DFT results

B2 Ir7 Y3 (C2/m, #12), neutral vacant B site, 36-atom cell | r²SCAN | density of states within about 0.4 eV of the Fermi energy: 0.734 states/eV per atom
L12 Fe<sub>3</sub>Pt(311) (Pm-3m, #221), 6.6 Å film | r²SCAN | net spin moment: 2.40 μB/atom